PBEsol ΔSCF on r²SCAN+rVV10 geometries run on bare Co(0001), surface Co atom (bonded to 9 Co, and to Cl of the adsorbate; 0.1 Å above the adsorbate-free surface's top heavy atom; one of 9 alike) beside reacted PCl3 (split into P (on Co) and 3 × Cl (on Co)), coverage 1.19 per nm² (remark: its lab check passed, but had no case like this; other products may be lower; about the mean of a spin-split line) finished: core-level Co 2p3/2 binding-energy shift (relative to the substrate's own line) = -0.20 eV